DFT results

r²SCAN+rVV10 and r²SCAN predicts that AgScP2S6 (space group P-31c, trigonal) has a strongest infrared line of 566 cm-1, a strongest infrared line's intensity of 2015 km/mol, a total infrared intensity of 3846 km/mol and a highest polar longitudinal frequency of 599 cm-1.